interstitially incorporated Mo in amorphous Ta<sub>2</sub>O<sub>5</sub>, charge +6, mean over cells' lowest sites; r2SCAN meta-GGA (remark: this method missed its lab check; a learned potential made the glass); distance from Mo to its nearest atom: 1.74 Å
gas-phase reaction Al(dmap)(CH3)2 → Al(CH3)2 + dmap, dmap: 1-dimethylamino-2-propoxide; a collision-limit estimate on r2SCAN-D4//PBE0-D3(BJ) with Lindemann falloff (remark: not checked against measurements); log10 of an upper bound on the rate constant in s⁻¹ (300 °C, in 100 Pa of N2): -27.3
gas-phase dissociative electron attachment e⁻ + Nb(NtBu)(NEt2)2 → Nb(NEt2)2 + NtBu⁻; B2GP-PLYP-D3(BJ)//ωB97X-D3(BJ) (remark: not checked against measurements); thermochemical threshold energy at 0 K: 5.49 eV
wurtzite AlN [No. 186], tungsten substituting for aluminum (W<sub>Al</sub>), charge +1, 2 unpaired electrons, no free-carrier scattering, 1e20 defects/cm³, averaged over directions; HSE06 (partly with r2SCAN force constants) + T-matrix and Boltzmann transport (remark: the same calculation in r2SCAN missed its lab check on dopants that give free carriers; the defect's scattering is probably a little low; leaves out scattering by the defect's spin or reorientation); reduction of the lattice thermal conductivity at 300 K: 69 %; added thermal resistivity at 300 K: 6.4 m K/kW
polar orthorhombic (Pca21) Hf<sub>0.5</sub>Zr<sub>0.5</sub>O<sub>2</sub> with Al on 6.25% of the cation sites and compensating vacancies on 1.56% of the O sites, (001) film at -1% biaxial strain, one quasi-random Hf15Zr15Al2O63 cell, single domain, axis 1 the long one and 3 along the polarization as counted from fluorite; r2SCAN+rVV10 (remark: not checked against measurements); elastic constant C44: 72 GPa; elastic constant C55: 67 GPa; elastic constant C66: 114 GPa
amorphous In-Ga-Zn-O (In:Ga:Zn = 2:1:1), Ga atom (neighbours O at 1.81, 1.86, 1.87 and 1.89 Å; nearest metal Ga at 2.98 Å), defect-free, quenched sample 4; r2SCAN ΔSCF (remark: not checked against measurements; a learned potential made the glass); core-level Ga 2p binding-energy shift (relative to its element's mean in the defect-free film): -0.07 eV
adsorbate-free Co (0001) facet, surface Co atom (bonded to 9 Co, and to Cl of the adsorbate; 0.1 Å above the adsorbate-free surface's top heavy atom; one of 2 alike) beside intact adsorbed MoO2Cl2, coverage 1.19 per nm²; r2SCAN ΔSCF on r2SCAN+rVV10 geometries (remark: its lab check passed, but had no case like this; partly dissociated, with a bond stretched by over 18%; its calibration, in a metal, may not carry over; at best metastable, as a reacted form is lower; about the mean of a spin-split line); core-level Co 2p3/2 binding energy (from the Fermi level, calibrated to one measured line): 778.24 eV
the reaction HCHO* → HCO* + H* on Si-terminated C49-TiSi2(021) (axes a < c < b); harmonic transition-state theory on optB88-vdW//rev-vdW-DF2 (remark: the same calculation in rev-vdW-DF2 missed its lab check on barriers; the surface itself rearranges); log10 of the forward rate constant in s⁻¹ (200 °C): 2.2; log10 of the forward rate constant in s⁻¹ (300 °C): 4.1; log10 of the forward rate constant in s⁻¹ (400 °C): 5.5
monoclinic ZrO<sub>2</sub> [No. 14], silicon substituting for zirconium (Si<sub>Zr</sub>), net spin 1 μB at charge -1 and 0 μB at charge -2; HSE06 hybrid DFT (remark: the host also self-traps holes; such values missed their lab check); emission width at 0 K (hole capture at charge -2): 0.63 eV
gas-phase reaction YCp2Cl → YCp2 + Cl; a collision-limit estimate on ωB97M-V//PBE0-D3(BJ) (remark: not checked against measurements); log10 of an upper bound on the high-pressure rate constant in s⁻¹ (200 °C): -43.6; log10 of an upper bound on the high-pressure rate constant in s⁻¹ (300 °C): -33.1; log10 of an upper bound on the high-pressure rate constant in s⁻¹ (400 °C): -25.7
amorphous SiO<sub>2</sub> slab bearing 4.1 OH per square nanometer of surface, band of the antisymmetric Si-O stretch of O bonded to two Si (one mode per cell) at the reacting site after the step O-H* + SiHCl3 → O-SiHCl2* + HCl, 1.5 nm² cell; DFT (PBEsol) (remark: not checked against measurements; one small patch, and a learned potential made the glass; the product may have lower forms); infrared intensity (per cell, field normal to the surface): 240 km/mol
1T-HfS<sub>2</sub>, chlorine interstitial (Cl<sub>i</sub>); r2SCAN+rVV10 with HSE06 band edges (remark: a lower state may be missing; the guest may have taken a host atom's site); highest stable charge: 1 e
clean MgO(100) surface with an adsorbed Al_6 cluster, unreacted with the surface; HSE06+D3(BJ)//r2SCAN+rVV10 (remark: the same calculation in r2SCAN+rVV10 missed its lab check); energy of the heaped or upright form less the flat-lying form: 0.15 eV
hydroxylated alpha-Al<sub>2</sub>O<sub>3</sub> (0001) carrying 15.3 × 10¹⁴ bridging OH/cm², band of the O-H stretch of hydrogen-bonded OH bonded to two Al (mixed with the O-H stretch of weakly hydrogen-bonded OH bonded to two Al; the highest in wavenumber of 3 such; one mode per cell) at the reacting site after the step O-H* + SiMe3Cl → O-SiMe3* + HCl, 1.4 nm² cell; r2SCAN+rVV10 (remark: the product may have lower forms); mean length of the stretching bonds: 0.957 Å; Cartesian force constant between the bond's two atoms (along the bond): 49.8 eV/Å²; share of the named motion in the band: 77 %; hydrogen-bond length from H to C: 2.01 Å
alpha-GeSe [Pnma], Si on Ge's site; r2SCAN+rVV10; Bader charge of the Si atom (defect charge 0): 1.01 e
the gas-phase dissociative ionization e⁻ + GeCl(OH) → GeCl + OH⁺ + 2 e⁻; PBE0-D3(BJ)//ωB97X-D3(BJ) (remark: not checked against measurements); thermochemical threshold energy at 0 K: 17.29 eV
Cu<sub>2</sub>O(100) with 5.6 bridging OH/nm² (model of native copper oxide), full inhibitor layer of butanal (bound by butanal → C4H8O*), 1.43 nm² cell, 5.6 molecules per nm²; HSE06-D3(BJ)//r2SCAN+rVV10 (remark: r2SCAN+rVV10 missed its lab check on layers' densities and losses; sensitive to the site; this layer may not form); mean reaction energy per molecule: -0.35 eV; reaction energy of putting back the most weakly held molecule: 0.23 eV
Si<sub>0.5</sub>Ge<sub>0.5</sub>(100)-(2×1) slab whose dimer atoms each carry one H, surface Ge atom (bonded to H and 2 Ge, and to Sn of the adsorbate; 0.1 Å above the adsorbate-free surface's top heavy atom) beside reacted Sn(NMe2)4 (split into C6H18N3Sn (on Ge) and C2H6N (on Si)), coverage 0.82 per nm²; HSE06 ΔSCF on r2SCAN+rVV10 geometries (remark: its lab check passed, but had no case like this; one random arrangement of the alloy; a 3p hole stands in for the 3d one; other products may be lower); core-level Ge 3d5/2 binding energy (from the vacuum level of the adsorbate-free surface, calibrated to one measured line): 33.93 eV; core-level Ge 3d5/2 binding-energy shift (relative to the substrate's own line): 0.25 eV
Ru(0001) surface, no adsorbates or surface termination groups, reaction TaCl5 → TaCl4* + Cl* (dissociative adsorption), 1.01 nm² cell; r2SCAN+rVV10; Ta-Cl distance at the transition state (a bond that the reaction breaks): 3.06 Å; lower bound on the transition state's imaginary frequency: 21 cm-1
otherwise H-terminated Si(001)-(2×1), reaction SnH2* → Sn* + H2(g) (elimination from an adsorbed fragment; the group's H leaves with one of its own H atoms) bridging neighbouring atoms of two dimers in one row (Si and Si), 2.36 nm² cell; r2SCAN+rVV10 (remark: not checked against measurements); reaction energy (to the separated products): 0.22 eV; reaction energy (to the adsorbed products, before desorption): 0.55 eV
one Re atom on free-standing monolayer 1H-TaS2 with one Ta vacancy; RPBE on rev-vdW-DF2 geometries (remark: the same calculation in r2SCAN+rVV10 missed its lab check; a second code binds it more weakly); binding energy (at its deepest site, against the free atom, positive if bound): 11.68 eV
substrate-free 1L h-BN with one adsorbed In atom; HSE06 hybrid DFT (remark: such values missed their lab check); transition level above valence band (+1/0): 2.41 eV; transition level relative to the vacuum level (+1/0): -4.16 eV
aqueous [SrCl(OH)(H2O)5], distorted pentagonal bipyramidal, singlet; B3LYP-D4/C-PCM with no outer waters; bond length from Sr to Cl: 2.847 Å; shortest bond length from Sr to water: 2.580 Å; longest bond length from Sr to water: 2.673 Å; bond length from Sr to hydroxide: 2.594 Å
MoCl<sub>3</sub> adsorbed on the Si-terminated (112) surface of tetragonal MoSi<sub>2</sub>; RPBE//rev-vdW-DF2 (remark: the same calculation in rev-vdW-DF2 missed its lab check; some starts fell apart, so it may be short-lived); adsorption energy (negative if bound): -3.46 eV; formation energy (against Mo(s), HCl(g) and H2(g)): -2.89 eV
reaction NHNH* → 2 NH* on Mo/N-terminated β-Mo2N(001); harmonic transition-state theory on r2SCAN+rVV10//rev-vdW-DF2 (remark: the same calculation in rev-vdW-DF2 missed its lab check on barriers); log10 of the forward rate constant in s⁻¹ (200 °C): 1.6; log10 of the forward rate constant in s⁻¹ (300 °C): 3.8; log10 of the forward rate constant in s⁻¹ (400 °C): 5.3; log10 of the backward rate constant in s⁻¹ (300 °C, per site at unit coverages): -8.9; log10 of the reaction probability per collision from the gas (300 °C): 0.0
a Si dangling bond (backed by three O) near the interface of SiO2 on Si(001), 3.1 Å into the amorphous SiO2 from interface 1, total charge 0, reaction: Si• + H2 → Si-H + H; HISS (remark: one path at one site in one model; the products have a lower arrangement; the same calculation in HSE06 missed its lab check); energy of the final state relative to the neutral dangling bond alone and H2 in the gas: 0.18 eV
gaseous In(CF3)3, name: tris(trifluoromethyl)indium; binary-encounter-Bethe (BEB) theory on Hartree-Fock orbitals with an ωB97M-V threshold (remark: not checked against measurements); total electron-impact ionization cross section at 100 eV: 15.4 Å²; total electron-impact ionization cross section at 200 eV: 14.7 Å²; total electron-impact ionization cross section at 500 eV: 9.99 Å²; total electron-impact ionization cross section at 1000 eV: 6.45 Å²
Ir [No. 225], in tension along [100], other stresses relaxed; DFT (PBEsol); true tensile stress (at 1% tensile strain): 4.95 GPa; true tensile stress (at 2.5% tensile strain): 12.1 GPa; true tensile stress (at 5% tensile strain): 23.0 GPa; true tensile stress (at 7.5% tensile strain): 32.3 GPa; true tensile stress (at 10% tensile strain): 39.7 GPa
gas-phase reaction Hf(CH3)2Cp2 + B(OH)(OSiH3)2 → Hf(OB(OSiH3)2)(CH3)Cp2 + CH4, second reactant: a molecular model of boron's hydroxyl; surface modeled: silica; PBE0-D3(BJ)//ωB97X-D3(BJ) (remark: not checked against measurements); reaction enthalpy at 298 K: -179.9 kJ/mol
the second transition state in the aqueous cleavage of the Ge-Sn bond of GeF3-SnH3 (a cluster model of GeSn) by F⁻, 3 further explicit waters, etchant at 1 mol/L, associative path; at this point: Ge-O forms; ωB97M-V/SMD//B3LYP-D4; Ge-Sn Wiberg bond order (bond to the leaving group): 0.87; intrinsic atomic orbital charge on the central Ge: 1.39 e; intrinsic atomic orbital charge on the leaving Sn: 0.55 e; Ge-O Wiberg bond order (forming bond): 0.11
gaseous IrHCl2⁺, quartet, cation of: dichlorohydridoiridium; B2GP-PLYP-D3(BJ)//ωB97X-D3(BJ) (remark: the doublet is spin-contaminated, so the true gap may differ much); electronic energy of the doublet relative to the quartet: 0.15 eV
elementary step Al(CH<sub>2</sub>CHCH<sub>2</sub>)Cl* → Al(CH<sub>2</sub>CHCH<sub>2</sub>)* + Cl* at the Al/Co-terminated (110) surface of CoAl; r2SCAN+rVV10//rev-vdW-DF2 (remark: the same calculation in rev-vdW-DF2 missed its lab check; the slab's lower magnetic state isn't used); activation barrier from the adsorbed reactant: 0.38 eV